* TiAlYSrO6 in No. 86: DFT-r2SCAN formation enthalpy -3.5 eV atom⁻¹
* ZnMgGe2As4 in No. 82: r2SCAN+rVV10 formation enthalpy -0.3 eV atom⁻¹
* RhAlBaO4 in No. 11: DFT-r2SCAN formation enthalpy -2.4 eV atom⁻¹
* VInO4 in No. 152: DFT-r2SCAN formation enthalpy -2.1 eV atom⁻¹
* Mn3MgCu2O8 in No. 212: r2SCAN+U formation enthalpy -1.8 eV atom⁻¹
* Rb7Mg3Os2Ta2O12F9 in P4/nmm: DFT-r2SCAN formation enthalpy -2.7 eV atom⁻¹
* Ti2Hf5B2 in No. 36: DFT-r2SCAN formation enthalpy -0.3 eV atom⁻¹
* Ga2Mg2O5 in No. 2: DFT-r2SCAN formation enthalpy -2.5 eV atom⁻¹
* Cu2PF in No. 12: r2SCAN+rVV10 formation enthalpy -0.8 eV atom⁻¹
* GaVSi2 in No. 5: DFT-r2SCAN formation enthalpy -0.3 eV atom⁻¹
* Sn4Sc3B in No. 2: DFT-r2SCAN formation enthalpy -0.5 eV atom⁻¹
* MgGeP2 in I-42d: r2SCAN+rVV10 formation enthalpy -0.4 eV atom⁻¹
* InYBa3Sb4 in No. 19: DFT-r2SCAN formation enthalpy -1.1 eV atom⁻¹
* Ni23P6 in No. 225: DFT-PBEsol formation enthalpy -0.3 eV atom⁻¹
* VMn2Te5 in No. 12: r2SCAN+rVV10 formation enthalpy -0.5 eV atom⁻¹
* NiB3 in Imma: DFT-r2SCAN formation enthalpy 0.2 eV atom⁻¹